Calculated properties

Crystal  Symmetry  System  Method  Remark  Defect–defect interaction energy (negative if attractive) [eV]
Ge₂₃Se  P1  widely separated impurity pair  rev-vdW-DF2  doubtful: it includes the strain energy of another functional's geometry  -0.261
Ta₄Nb₂Si₂C₇P  Pm  close dopant pair  HSE06 hybrid DFT  doubtful: it includes the strain energy of another functional's geometry  -3.886
Pt3Cu16Au2Zn3  P1  middle pair  rev-vdW-DF2  doubtful: it includes the strain energy of another functional's geometry  -0.080
Mg5SbZn3S9  P1  far pair  r²SCAN+D3(BJ)  doubtful: it includes the strain energy of another functional's geometry  -0.052